Simulation summary

compound  case  theory  remark  shortest Ge-Mo distance from the solute [Å]  shortest Ge-N distance from the solute [Å]  shortest Ge-Si distance from the solute [Å]  Bader charge of the Ge solute [e]  Voronoi volume of the Ge solute [Å3]
Ge at the coincidence interface of Mo(110) with β-Si3N4(0001)  most stable site, one solute atom per 1.05 nm², matched at 15:2 surface cells, rotated by 19.5°, Si3N4 strained by 3.6% and 1.5%  DFT (r2SCAN)  an idealized interface, with no sites tried inside the Si3N4  2.61  3.13  3.46  -0.45  17.7